Simulation summary

MS2 gives thortveitite-type In₂Si₂O₇ (remark: doubtful: it includes the strain energy of another functional's geometry) a formation energy of -2.41 eV/atom. PBE0 gives InAlMgGeO₆ [R3] a computed smallest direct gap of 5.844 eV. optB88-vdW gives Al₂SbBi [R3̄m] a density of states within about 0.2 eV of the Fermi level of 0.535 states/eV per atom and a mean Fermi velocity of 8.022 10⁵ m/s. HSE predicts that TiFe₃Bi₃CaO₁₂ [R3] has a computed band gap of 3.07 eV. PBEsol+DMFT gives Ti6In2O [P-3m1] (started as P-3m1) a largest lasting moment of a d shell in the paramagnet of 0.290 μB, a largest instantaneous moment of a d shell of 1.671 μB and a mass enhancement of the quasiparticles of 1.377. GAM predicts that SnGa₆Ag [P4/mmm] has a density of states within about 0.2 eV of the Fermi level of 0.392 states/eV per atom. r2SCAN+D3(BJ) gives 36H-SiC ((0001) biaxial strain, ε = -1.5%) an energy relative to the unstrained cell of 9.436 meV/atom and a mean in-plane stress, positive in tension of -10.14 GPa. LAK predicts that Ni2ZnSn4 [R-3m] has a density of states within about 0.2 eV of the Fermi level of 0.353 states/eV per atom. GGA-PBEsol predicts that HfGeN₂O [I4mm] has a volume of 15.3 Å³/atom. r2SCAN+rVV10 predicts that VGaF3 [Pm-3m] has a volume of 13.8 Å³/atom. GGA-PBEsol predicts that SnCuF₆ [P3̄1c] has a spin polarisation near the Fermi level of -99.57 % and a largest spin moment on one atom of 0.774 μB. PET-MAD-S 1.6 (machine-learned potential) predicts that B₆P₃AsSb₂ [P3m1] has an elastic constant C44 of 102.7 GPa, a Poisson's ratio (Hill average) of 0.176, a Vickers hardness (empirical estimate) of 17.52 GPa, a longitudinal speed of sound in a polycrystal of 7.938 km/s, a transverse speed of sound in a polycrystal of 4.978 km/s and an elastic Debye temperature of 675.9 K. GGA-PBEsol predicts that La4RuNi3 [Pmm2] has an elastic Debye temperature of 156.4 K. rev-vdW-DF2 predicts that Fe4STe3 [P4mm] (+4.5% biaxial strain in the (001) plane) has a strain normal to the (001) plane of -3.867 %. GGA-PBEsol predicts that Sn₃Sc₄Ge [Pmm2] has a formation energy of -0.72 eV/atom. BLYP predicts that HfAgCuRb₂Te₄ [C222] (pressurized to 2 GPa) has a computed band gap of 1.40 eV. r2SCAN+rVV10 gives AlGa₆PSb₆ [Imm2] ((001) biaxial strain, ε = -2%) a computed band gap of 0.62 eV. PET-MAD-S 1.6 (machine-learned potential) gives GaIn₃Sb₄ [I4̄2m] (-2% [110] uniaxial strain) a volume of 33.1 Å³/atom. r²SCAN predicts that IrMoTaMn [F4̄3m] (remark: doubtful) has a volume of 15.3 Å³/atom. PET-MAD-S 1.6 (machine-learned potential) predicts that GeIn₂S₄ [C2/m] has a formation energy of -0.57 eV/atom. OFR2 predicts that HfNbB₂ [Amm2] (cell parameters taken from NbMoB₂) has a density of states within about 0.2 eV of the Fermi level of 0.334 states/eV per atom and a mean Fermi velocity of 5.300 10⁵ m/s. rev-vdW-DF2 gives Sn₂S₃Se [P3m1] ((0001)-plane biaxial strain: +3%, cell clamped out of plane) a mean electron effective mass of 0.38 m_e. PET-OMat-S (machine-learned potential) predicts that MoY₂Ba₃O₉ [P3̄m1] has an elastic constant C44 of 70.67 GPa, a Poisson's ratio (Hill average) of 0.264, a longitudinal speed of sound in a polycrystal of 5.886 km/s, a transverse speed of sound in a polycrystal of 3.334 km/s and an elastic Debye temperature of 439.1 K. GGA-PBEsol gives In₂Au₃Pd₃ [Pmmm] (uniaxial [001] strain of -1.5%, laterally clamped) (remark: doubtful: the k-mesh, or the interpolation on it, may be too coarse) a density of states within about 0.2 eV of the Fermi level of 0.369 states/eV per atom.